First-principles data

We ran HSE on AuSc2Zn in Fm-3m, cubic and found that its calculated band gap Eg is 0.0 eV.

When Zn2CdMgTe4 in R3m, rhombohedral is calculated with DFT-LDA, the calculated band gap Eg is 0.7 eV.

We ran r²SCANh+SOC on AlGaTe2Se in Cc, monoclinic and found that its calculated band gap Eg is 2.2 eV.

We ran optB88-vdW on MoZr2N in Immm, orthorhombic and found that its calculated band gap Eg is 0.0 eV.

When SnGeSeTe in R3m, rhombohedral (P = 1 GPa) is calculated with GGA-PBEsol, the calculated band gap Eg is 0.2 eV.

We ran WC on ZnCuAgAu in F-43m, cubic and found that its calculated band gap Eg is 0.0 eV.

We ran HSE06+D3 on CdI2-type SiS2 (+1% [11-20] uniaxial strain, lateral dimensions fixed) and found that its calculated band gap Eg is 2.2 eV.

We ran HSE on GaAgMgSe3 in Cm, monoclinic and found that its calculated band gap Eg is 1.2 eV.

We ran rev-vdW-DF2 on Nb4ZnGaC2 in P-6m2 and found that its calculated band gap Eg is 0.0 eV.

When GaGe in P4/nmm, tetragonal (at the lattice parameters of SnGe) is calculated with r²SCAN, the calculated band gap Eg is 0.0 eV.

When CaTiF6 in Fm-3m is calculated with HSE, the calculated band gap Eg is 7.1 eV.

Experimentally, CaSnO3 (orthorhombic perovskite) has a band gap of 4.4 eV. We ran HISS on cubic perovskite CaSnO3 in Pm-3m and found that its calculated band gap Eg is 5.0 eV.